Simulation summary

| crystal | case | functional | remark | ΔE_f(added N), N2 reference at 0 K, uncorrected [eV] | defect-induced change in total Bader electron population of the bottom electrode's host atoms | Bader electron transfer from the defect to the top electrode atoms | Bader charge of the added N [e] | depth of the added N past the electrode's first metal plane [Å] |
|---|---|---|---|---|---|---|---|---|
| a shorted capacitor of wurtzite Al0.67Sc0.33N (0001) between Ti-ended TiN(111) electrodes | 8 cation planes thick, ordered alloy with zigzag chains of the rarer cation, rock-salt TiN strained to fit the film, abrupt single-domain model, polarized from bottom to top, with one added N atom in the top electrode, one per 55 Å², neutral cell | r2SCAN+rVV10 | not checked against measurements; the electrode is strained by up to 5.6% | 5.12 | -0.47 | -0.53 | -0.99 | 3.16 |